Formula; Case; Functional; Remark; Mean bond length of K [Å]; Effective coordination number of K; Mean bond length of Ta [Å]; Effective coordination number of Ta
KTaO₃ crystallizing in the ilmenite structure type; stress-free, space group R-3; r²SCAN+rVV10; "not checked against measurements; the ilmenite-type cell's phonons weren't tested"; 2.704; 6.2; 1.986; 5.8